First-principles data

PET-MAD-S 1.6 (machine-learned potential) run on intermetallic MgSc3Ir2 (No. 123) finished: lowest optical-branch frequency at the BZ center (negative for an imaginary mode) = 64.69 cm^-1
r2SCAN run on BaB2ZrS3O3 (P1) finished: static dielectric constant ε_0 = 11.6